Calculated properties

compound & space group & system & method & work function [eV] & measured \\
\hline
Ru2TiSi & Fm-3m & (331) surface & r²SCAN & 4.03 & - \\
(01-12)-oriented trigonal AcGaGe surface & P-3m1, no. 164 & - & r²SCAN & 3.36 & - \\
(01-18)-oriented rhombohedral OsPt3B surface & R-3m, no. 166 & - & r²SCAN & 5.59 & - \\
(0001)-oriented trigonal CsPd3Bi2 surface & P-3m1, no. 164 & - & r2SCAN+rVV10 & 1.74 & - \\
(110)-oriented cubic CaPb3 surface & Pm-3m, no. 221 & - & GGA-PBE & 3.58 & - \\
PdGe2Te4 & R-3m & (0001) surface & r²SCAN & 4.79 & - \\
ThRh & Cmcm & (111) surface & r²SCAN & 3.35 & - \\
(001)-oriented orthorhombic ZrVP surface & Pnma, no. 62 & - & r²SCAN & 3.80 & - \\
CaRh2B2 & Fddd & (101) surface & r²SCAN & 4.13 & - \\
(111)-oriented cubic YRu2 surface & Fd-3m, no. 227 & - & GGA-PBE & 2.72 & - \\
(001)-oriented orthorhombic Sc2Pt2Hg surface & Pmma, no. 51 & - & r2SCAN+rVV10 & 4.20 & - \\
(0001)-oriented trigonal LiSmCu2P2 surface & P-3m1, no. 164 & - & r²SCAN & 2.98 & - \\
(001)-oriented orthorhombic RaNiSi surface & Pnma, no. 62 & ISPIN = 1 & r²SCAN & 1.98 & - \\
(10-14)-oriented rhombohedral ZrNbN2 surface & R-3m, no. 166 & - & GGA-PBE & 2.66 & - \\
(001)-oriented tetragonal Nb3Rh2Hg2 surface & I4/mmm, no. 139 & - & r2SCAN+rVV10 & 4.67 & - \\
Ba2Hf5Be12 & R-3m & (0001) surface & r²SCAN & 2.59 & - \\
(11-22)-oriented trigonal LiSnS2 surface & P-3m1, no. 164 & - & r2SCAN+rVV10 & 4.43 & - \\
(10-12)-oriented hexagonal BaPt surface & P63/mmc, no. 194 & - & r2SCAN+rVV10 & 2.51 & - \\
(110)-oriented tetragonal BaPdGe3 surface & I4mm, no. 107 & - & r2SCAN+rVV10 & 3.63 & - \\
(101)-oriented orthorhombic LaDySi surface & Pnma, no. 62 & - & r²SCAN & 2.75 & - \\
tetragonal calcium magnesium silicide (CaMgSi) & I4/mmm, no. 139 & (001) face & r²SCAN & 2.69 & - \\
(10-10)-oriented hexagonal LaY surface & P63/mmc, no. 194 & - & GGA-PBE & 3.11 & - \\
(110)-oriented tetragonal LaMg2Si2 surface & P4/mmm, no. 123 & - & r²SCAN & 3.70 & - \\
(311)-oriented orthorhombic HfZr2 surface & Cmcm, no. 63 & - & r²SCAN & 3.82 & - \\
(011)-oriented orthorhombic BaAl2 surface & Imma, no. 74 & - & GGA-PBE & 2.37 & - \\
ε-ZrH2 & I4/mmm & (112) surface & r2SCAN+rVV10 & 3.14 & - \\
(100)-oriented orthorhombic NaCaPd2P2 surface & Pmc21, no. 26 & - & r²SCAN & 1.58 & - \\
(210)-oriented orthorhombic BaPtZn surface & Pnma, no. 62 & - & r2SCAN+rVV10 & 2.63 & - \\
HfOsPt2 & P-3m1 & (0001) surface & r²SCAN & 4.80 & - \\
(100)-oriented fcc elemental lead surface & - & - & r²SCAN & 3.90 & work function 4.01 eV ((100) face) \\
(110)-oriented gamma-titanium monoaluminide surface & - & - & GGA-PBE & 4.03 & - \\
(101)-oriented orthorhombic SrAgSn surface & Pnma, no. 62 & - & GGA-PBE & 2.78 & - \\